Calculated properties

DFT-PBEsol run on Sn diffusion along the coincidence interface of Cu(111) with Ti-terminated TiN(111), matched at 4:3 surface cells, rotated by 30°, TiN strained by -2.4% and -2.4% (remark: the same calculation in r2SCAN missed its lab check; an idealized interface) finished: energy penalty for substitutional occupancy by Sn relative to its most stable state there = 0.00 eV, E(Sn_Cu + V_Cu pair) − E(most stable Sn state there) = 0.49 eV